crystal; symmetry; theory; result
Sc₃RhNi₂Ge₃; Amm2; DFT-LDA; average DOS within approximately ±0.4 eV of the Fermi level 0.545 states/eV per atom
MgY₂; P4/mmm; PET-MAD-S 1.6 (machine-learned potential); mean atomic volume 29.8 Å³ per atom